Calculated properties

electron-attachment-induced fragmentation of vapor-phase SbF5 into SbF4⁻ and neutral F; ωB97M-V//ωB97X-D3(BJ) (remark: not checked against measurements; unsure, as CCSD(T) disagrees); thermochemical threshold energy at 0 K: -0.54 eV
electron-impact fragmentation of PCl2(NCO) gas into the positive ion PCl2⁺ and the negative ion NCO⁻; r²SCAN-D4//ωB97X-D3(BJ) (remark: not checked against measurements); thermochemical threshold energy at 0 K: 8.76 eV
reaction MoH2F2(g) + e⁻ → MoH2F⁺(g, rearranged) + F⁻(g) + e⁻; ωB97M-V//ωB97X-D3(BJ) (remark: not checked against measurements; a ground state's spin is unsure); thermochemical threshold energy at 0 K: 10.16 eV
dissociative ionization of gas-phase PH2(SH) by electron impact to give PH(SH)⁺ + H + 2e⁻; PBE0-D3(BJ)//ωB97X-D3(BJ) (remark: not checked against measurements); thermochemical threshold energy at 0 K: 11.30 eV
gas-phase electron-impact dissociative ionization e + CoBr(CO)2 → CoBr(CO)⁺ + CO + 2e; r²SCAN-D4//ωB97X-D3(BJ) (remark: not checked against measurements); thermochemical threshold energy at 0 K: 10.31 eV
the gas-phase dissociative electron attachment e⁻ + TaO(NH2)2 → TaO(NH2) + NH2⁻; PBE0-D3(BJ)//ωB97X-D3(BJ) (remark: not checked against measurements); thermochemical threshold energy at 0 K: 4.07 eV
electron-attachment-induced SiH3 loss from gas-phase P(SiH3)2 giving P(SiH3)⁻; r²SCAN-D4//ωB97X-D3(BJ) (remark: not checked against measurements); thermochemical threshold energy at 0 K: 1.16 eV
B(OH) + H⁻ channel of DEA to gaseous BH(OH); PBE0-D3(BJ)//ωB97X-D3(BJ) (remark: not checked against measurements); thermochemical threshold energy at 0 K: 1.92 eV